First-principles data

According to GFN1-xTB (tight binding), SnGeSi₄ in P3m1 has a frequency of the lowest Γ-point optical mode (negative values denote imaginary frequencies) of 43.46 1/cm.

According to r2SCAN+rVV10, GeSb₂S₄ in R3̄m has a frequency of the lowest Γ-point optical mode (negative values denote imaginary frequencies) of -42.94 1/cm.